Computed values

Within B2GP-PLYP-D3(BJ)//ωB97X-D3(BJ), gaseous AlClI (name: chloroiodoaluminium) is found to have an adiabatic ionisation energy of 7.43 eV.
gaseous CH3CCl3 (name: 1,1,1-trichloroethane) was studied in PBE0-D3(BJ)//ωB97X-D3(BJ) (remark: not checked against measurements), where its adiabatic ionisation energy (cation relaxes to weakly associated fragments) equals 10.53 eV, its adiabatic electron affinity (AEA) with the anion as a loose complex of fragments equals 0.95 eV and its VDE (anion optimizes to a loose complex of fragments) equals 3.71 eV.
gaseous Rh(OAc)2 (name: bis(acetato)rhodium) was studied in B2GP-PLYP-D3(BJ)//ωB97X-D3(BJ) (remark: not checked against measurements; a ground state's spin is unsure), where its adiabatic ionisation energy equals 8.52 eV.
Within ωB97M-V//ωB97X-D3(BJ), gaseous GaMe(OCH2CF3) (name: methyl(2,2,2-trifluoroethoxo)gallium) (remark: not checked against measurements) is found to have an adiabatic ionisation energy of 6.49 eV.